First-principles data

With DFT-r2SCAN, we obtain for dissolved Ir in RhAl (space group Pm-3m) (rich limits set by the pure elements or spontaneous vacancies, ignoring other compounds) (remark: this method missed its lab check) a Q (V_Rh mechanism, equilibrium, Rh-rich, from the most stable site) of 6.09 eV and an Al-rich equilibrium activation enthalpy of diffusion via V_Rh, with its most stable site as the zero of energy of 4.30 eV.